Calculated properties

Ru₆CuRhAl₁₆ in No. 12, biaxially strained by +1% in the (001) plane by r2SCAN => distance from Cu to its farthest first-shell neighbor 3.201 Å, lattice strain Δd/d0 of the (001) planes -0.890 %
CuAg5 in Cmmm, -3% biaxial strain in the (001) plane by r2SCAN => distance from Cu to its farthest first-shell neighbor 2.879 Å, lattice strain Δd/d0 of the (001) planes 4.353 %
SrCuSe₂ in No. 63, biaxially strained by +2.4% in the (001) plane by r2SCAN => distance from Cu to its farthest first-shell neighbor 2.417 Å, lattice strain Δd/d0 of the (001) planes -1.094 %
SrCuO2 in Cmcm, -2.4% uniaxial strain along [001] by r2SCAN => distance from Cu to its farthest first-shell neighbor 1.922 Å, average Poisson strain 0.631 %
Ti₂CuAl in No. 11, under uniaxial strain of +2.4% in the [100] direction by r2SCAN => distance from Cu to its farthest first-shell neighbor 3.135 Å, average Poisson strain -0.735 %
Ru3CoCu6Al2 in Cm, +1.5% uniaxial strain along [010] by PBEsol => distance from Cu to its farthest first-shell neighbor 3.080 Å, average Poisson strain -0.648 %
HfScCu₂Si₂ in No. 11, biaxially strained by -2.4% in the (100) plane by r2SCAN => distance from Cu to its farthest first-shell neighbor 3.041 Å, lattice strain Δd/d0 of the (100) planes 1.694 %
KUCuS₃ in No. 63, under uniaxial strain of +0.5% in the [001] direction by PBEsol => distance from Cu to its farthest first-shell neighbor 2.341 Å, average Poisson strain -0.110 %
CuMnO₂ in No. 2, under uniaxial strain of +1% in the [100] direction by r2SCAN => distance from Cu to its farthest first-shell neighbor 1.831 Å, average Poisson strain -0.263 %
Ba2FeCu3Ga10 in Cm, at 5 GPa by r2SCAN => distance from Cu to its farthest first-shell neighbor 2.584 Å, relative volume change -6.330 %
Cu2ZnGeSTe3 in Cm, +2.4% biaxial strain in the (001) plane by r2SCAN => distance from Cu to its farthest first-shell neighbor 2.608 Å, lattice strain Δd/d0 of the (001) planes -2.788 %
CuC₂N₃ in No. 62, biaxially strained by +2% in the (001) plane by r2SCAN => distance from Cu to its farthest first-shell neighbor 1.809 Å
PtCu₃ in No. 25 by PBEsol => distance from Cu to its farthest first-shell neighbor 2.736 Å
Ir₃AgCu₄ in No. 8, biaxially strained by -1% in the (001) plane by r2SCAN => distance from Cu to its farthest first-shell neighbor 2.737 Å, lattice strain Δd/d0 of the (001) planes 1.153 %
epsilon-Cu₃Sn in No. 59, under uniaxial strain of +1.2% in the [010] direction by r2SCAN => distance from Cu to its farthest first-shell neighbor 2.968 Å, average Poisson strain -0.411 %
Cu₂Ni₃Sn₂ in No. 12, pressurized to 6 GPa by r2SCAN => distance from Cu to its farthest first-shell neighbor 2.750 Å, relative volume change -4.733 %
Sn₂Cu₅S₇ in No. 5, biaxially strained by -1.2% in the (100) plane by r2SCAN => distance from Cu to its farthest first-shell neighbor 2.317 Å, lattice strain Δd/d0 of the (100) planes 1.445 %
MgCu2O3 in Pmmn, -1% uniaxial strain along [100] by r2SCAN => distance from Cu to its farthest first-shell neighbor 2.001 Å, average Poisson strain 0.424 %
MnCu₃Fe₆Al₆ in No. 5, biaxially strained by +1% in the (010) plane by PBEsol => distance from Cu to its farthest first-shell neighbor 3.039 Å, lattice strain Δd/d0 of the (010) planes -0.462 %
Ru₂AgCu₃ in No. 38, under uniaxial strain of -1.5% in the [001] direction by r2SCAN => distance from Cu to its farthest first-shell neighbor 2.828 Å, average Poisson strain 0.492 %
Ag₄CuNiSn₂ in No. 6, under uniaxial strain of +0.5% in the [100] direction by r2SCAN => distance from Cu to its farthest first-shell neighbor 3.276 Å
AgAuCu₄ in No. 12, under uniaxial strain of -1% in the [010] direction by r2SCAN => distance from Cu to its farthest first-shell neighbor 2.876 Å, average Poisson strain 0.456 %
BaEu2Cu6Al3 in C2/m, +3.6% biaxial strain in the (010) plane by PBEsol => distance from Cu to its farthest first-shell neighbor 2.737 Å, lattice strain Δd/d0 of the (010) planes -1.885 %